First-principles data

Q: What does DFT (r2SCAN) give for Rb2Pt(IO3)6 (R-3)?
A: The n(O 2p) per atom summed over filled states is 4.9 and the occupied O 2p band center relative to the valence band maximum is -2.57 eV.

Task: estimate the r2SCAN+U result for Ga2CrMoO6 (C2/c).
Answer: n(Mo 4d) per atom summed over filled states 4.0, occupied Mo 4d band center relative to the valence band maximum -2.54 eV, n(O 2p) per atom summed over filled states 5.0 and occupied O 2p band center relative to the valence band maximum -4.01 eV

Q: What does DFT (r2SCAN) give for SrMgCu (C2/m)?
A: The n(Cu 3d) per atom summed over filled states is 9.9 and the occupied Cu 3d band center relative to the Fermi level is -3.06 eV.

Task: estimate the r2SCAN+rVV10 result for K2PbNpS4 (P2/m).
Answer: n(K 3p) per atom summed over filled states 6.0, occupied K 3p band center relative to the valence band maximum -13.51 eV, n(Pb 6s) per atom summed over filled states 1.9, occupied Pb 6s band center relative to the valence band maximum -6.46 eV, n(Pb 6p) per atom summed over filled states 1.5 and n(Np 6d) per atom summed over filled states 2.3

Task: estimate the DFT (r2SCAN) result for Sc2RhIrIn4 (Amm2).
Answer: n(In 5s) per atom summed over filled states 1.1, occupied In 5s band center relative to the Fermi level -6.12 eV, n(In 5p) per atom summed over filled states 2.2 and occupied In 5p band center relative to the Fermi level -3.26 eV

Task: estimate the r2SCAN+U result for ZnGa2VO6 (C2/c).
Answer: n(V 3d) per atom summed over filled states 2.9, occupied V 3d band center relative to the valence band maximum -3.49 eV, n(O 2p) per atom summed over filled states 5.0 and occupied O 2p band center relative to the valence band maximum -3.81 eV

Task: estimate the r2SCAN+rVV10 result for K3LiPa3Se8 (R-3m).
Answer: n(K 3p) per atom summed over filled states 6.0, occupied K 3p band center relative to the valence band maximum -14.76 eV, n(Pa 6d) per atom summed over filled states 2.4, n(Pa 5f) per atom summed over filled states 1.8, occupied Pa 5f band center relative to the valence band maximum -1.06 eV and n(Se 4p) per atom summed over filled states 4.6

Task: estimate the DFT (r2SCAN) result for La2MgAg3In4 (P-4m2).
Answer: n(In 5s) per atom summed over filled states 1.3, occupied In 5s band center relative to the Fermi level -5.61 eV, n(In 5p) per atom summed over filled states 2.5 and occupied In 5p band center relative to the Fermi level -2.09 eV

Task: estimate the r2SCAN+rVV10 result for Rb2CoPd2S4 (Fmmm).
Answer: n(S 3p) per atom summed over filled states 4.7 and occupied S 3p band center relative to the valence band maximum -3.70 eV

Task: estimate the DFT (r2SCAN) result for La2RhSi3 (Fmmm).
Answer: n(La 5d) per atom summed over filled states 2.1, occupied La 5d band center relative to the Fermi level -2.44 eV, n(La 4f) per atom summed over filled states 0.2, occupied La 4f band center relative to the Fermi level -1.69 eV, n(Rh 4d) per atom summed over filled states 8.4 and occupied Rh 4d band center relative to the Fermi level -2.44 eV

Task: estimate the DFT (r2SCAN) result for Ca3Au3Si (C2/m).
Answer: n(Au 5d) per atom summed over filled states 9.8, occupied Au 5d band center relative to the Fermi level -4.95 eV, n(Si 3p) per atom summed over filled states 3.6 and occupied Si 3p band center relative to the Fermi level -2.94 eV

Task: estimate the DFT (r2SCAN) result for La5Pb3Se (P6_3/mcm).
Answer: n(La 5d) per atom summed over filled states 2.0, occupied La 5d band center relative to the Fermi level -1.92 eV, n(La 4f) per atom summed over filled states 0.1, occupied La 4f band center relative to the Fermi level -1.42 eV, n(Pb 6s) per atom summed over filled states 1.5 and occupied Pb 6s band center relative to the Fermi level -8.30 eV

Q: What does DFT (r2SCAN) give for MgIn2Al (P4mm)?
A: The n(In 5s) per atom summed over filled states is 1.3, the occupied In 5s band center relative to the Fermi level is -4.83 eV, the n(In 5p) per atom summed over filled states is 2.0, the occupied In 5p band center relative to the Fermi level is -3.69 eV, the n(Al 3p) per atom summed over filled states is 2.4 and the occupied Al 3p band center relative to the Fermi level is -3.35 eV.

Q: What does DFT (r2SCAN) give for Mg4In2N (I41/amd)?
A: The n(In 5s) per atom summed over filled states is 1.5, the occupied In 5s band center relative to the Fermi level is -5.78 eV, the n(In 5p) per atom summed over filled states is 3.2, the occupied In 5p band center relative to the Fermi level is -2.72 eV, the n(N 2p) per atom summed over filled states is 5.0 and the occupied N 2p band center relative to the Fermi level is -3.89 eV.

Q: What does DFT (r2SCAN) give for ScCu2AgGa2 (P-3m1)?
A: The n(Ga 4s) per atom summed over filled states is 1.4, the occupied Ga 4s band center relative to the Fermi level is -6.73 eV, the n(Ga 4p) per atom summed over filled states is 2.7 and the occupied Ga 4p band center relative to the Fermi level is -3.11 eV.

Task: estimate the DFT (r2SCAN) result for W6B4C (Pbam).
Answer: n(W 5d) per atom summed over filled states 4.9, occupied W 5d band center relative to the Fermi level -4.20 eV, n(B 2p) per atom summed over filled states 2.5, occupied B 2p band center relative to the Fermi level -5.53 eV, n(C 2p) per atom summed over filled states 3.3 and occupied C 2p band center relative to the Fermi level -6.27 eV